Relaxed structures from a DFT study of Hf on Y's site next to a vacancy of O in Y2O3 (Ia-3); on the Y site with 6 O at a mean 2.28 Å

They can include metastable forms, forms that only their symmetry keeps from distorting, and reference structures, such as a clean host or a free molecule. Many lattices were held, and may come from another functional. Learned potentials proposed many of the starting structures, and made any amorphous part.

A supercell with the defect (1 Hf, 95 O and 63 Y atoms, net moment 1 μB), relaxed in HSE06:
159
Lattice="0 -10.6089 -10.6089 -10.6089 10.6089 0 10.6089 0 -10.6089" pbc="T T T"
Y 10.6 -10.599 -21.213
O 6.783 -6.686 -20.171
O 9.565 -9.117 -19.838
O 1.376 -1.038 -19.746
Y 7.611 -5.303 -18.566
Y -2.308 0.002 -18.555
Y 5.298 -2.655 -18.222
Y -0.002 2.651 -18.209
O 9.22 -6.358 -17.395
O 3.921 -4.264 -17.399
O 1.376 1.031 -17.404
O 6.342 -6.8 -17.287
O 1.044 -3.814 -17.295
O -1.042 -1.492 -17.295
O 6.783 -3.928 -16.956
O 3.804 -1.384 -16.964
O -1.495 1.377 -16.95
Y 7.947 -7.616 -15.907
Y 0.004 -5.304 -15.912
Y 5.301 -5.311 -15.913
Y 2.652 -3.003 -15.911
Y -2.648 -2.309 -15.91
Y -0.001 -0.004 -15.908
Y 5.302 -0.003 -15.913
Y 2.651 2.297 -15.911
O 3.816 -6.711 -14.856
O -1.488 -3.937 -14.865
O 9.12 -3.925 -14.857
O 1.489 -1.385 -14.872
O -3.851 1.377 -14.855
O 4.262 -3.821 -14.531
O -4.246 -1.497 -14.523
O 6.358 -1.486 -14.527
O 1.042 1.486 -14.533
O -1.054 3.81 -14.528
O 6.682 -6.349 -14.411
O 1.383 -4.263 -14.419
O -1.382 -1.048 -14.419
O 3.925 1.042 -14.421
O 3.847 -9.621 -14.289
Y 5.305 -7.951 -13.588
Y 0 -2.655 -13.607
Y -2.309 -5.307 -13.257
Y 3.002 -5.305 -13.257
Y -3.005 -0.001 -13.256
Y 2.302 0 -13.261
Y 7.621 -0.001 -13.266
Y -2.301 5.308 -13.264
Y 0.001 -7.97 -12.917
Y -5.341 -2.642 -12.943
Y 5.307 -2.647 -12.91
Y 0.004 2.657 -12.915
O 1.383 -6.375 -12.1
O -3.934 -4.252 -12.113
O 6.696 -4.252 -12.098
O 3.924 -1.042 -12.099
O -6.766 -0.925 -12.134
O -1.386 1.057 -12.11
O 1.384 4.275 -12.108
O 4.268 -6.784 -11.982
O -1.048 -3.819 -11.988
O 1.042 -1.488 -12.004
O -4.258 1.499 -11.984
O 6.352 1.486 -11.991
O 4.26 3.829 -11.992
O -1.016 6.824 -11.983
O 1.546 -9.279 -11.712
O -1.484 -6.695 -11.659
O 3.82 -3.924 -11.658
O -3.856 -1.375 -11.652
O 6.798 -1.375 -11.651
O 1.492 1.389 -11.661
O -1.484 3.939 -11.649
Y 2.667 -7.602 -10.607
Y -5.306 -5.296 -10.611
Y -0.004 -5.294 -10.594
Y 5.311 -5.295 -10.606
Y -2.651 -2.993 -10.604
Y -7.968 -2.284 -10.615
Y 2.648 -2.301 -10.611
Y -5.305 0.026 -10.602
Y -0.005 0.001 -10.618
Y 5.288 0.002 -10.595
Y -2.647 2.316 -10.611
Y 7.946 2.307 -10.605
Y 2.658 2.998 -10.607
Y 0.011 5.307 -10.61
Y -2.65 7.615 -10.608
O 1.496 -3.922 -9.564
O -1.491 -1.371 -9.576
O -6.806 1.386 -9.558
O -3.813 3.929 -9.565
O 1.496 6.704 -9.572
O -1.481 9.237 -9.571
O 3.802 1.377 -9.537
O -6.358 -1.491 -9.253
O 1.047 -6.808 -9.233
O -4.261 -3.813 -9.23
O 4.255 -1.498 -9.228
O 1.379 -1.022 -9.169
O -1.051 1.498 -9.239
O 1.049 3.829 -9.231
O -4.243 6.794 -9.236
O -1.379 -4.256 -9.113
O 6.68 1.045 -9.111
O -3.938 1.054 -9.129
O -6.681 4.255 -9.131
O 3.924 4.262 -9.116
O -1.372 6.353 -9.119
Y 0.043 -2.614 -8.25
Y 5.286 2.638 -8.286
Y -5.304 2.659 -8.301
Y 0 7.959 -8.303
Y 2.299 -5.314 -7.953
Y -7.612 0.002 -7.953
Y -2.325 -0.002 -7.967
Y -2.993 5.303 -7.956
Y 2.306 5.306 -7.954
Y 2.954 -0.055 -7.901
Y -0.008 2.664 -7.621
Y -5.287 7.954 -7.615
O -3.957 -1.041 -6.801
O 1.371 1.12 -6.791
O -1.377 4.266 -6.788
O -6.684 6.349 -6.806
O -3.911 9.571 -6.772
O 1.032 -3.904 -6.703
O -1.142 -1.493 -6.71
O -6.351 1.486 -6.685
O -4.249 3.805 -6.69
O 4.244 1.476 -6.624
O 3.9 -1.409 -6.367
O -1.484 1.373 -6.37
O -3.805 6.681 -6.354
O -9.124 3.899 -6.343
O 1.499 3.931 -6.329
Y 0.027 -0.046 -5.381
Y -7.965 7.651 -5.354
Y 0.001 -5.305 -5.305
Y -2.659 -2.313 -5.305
Y 2.636 2.289 -5.289
Y -2.646 2.987 -5.309
Y -5.306 5.304 -5.309
Y -5.33 10.561 -5.274
O -3.811 1.372 -4.261
O -6.796 3.918 -4.262
O -1.013 3.781 -3.929
O -6.317 6.761 -3.934
O -1.332 -1.055 -3.83
O 1.126 1.331 -3.839
O -3.911 4.247 -3.82
O -9.223 6.41 -3.833
Y 0.008 -2.645 -2.979
Y -5.304 2.652 -3
Y -7.605 5.324 -2.672
Hf 2.37 0.057 -2.588
O -1.373 1.046 -1.484
O -9.515 9.234 -1.448
O -6.8 6.721 -1.051
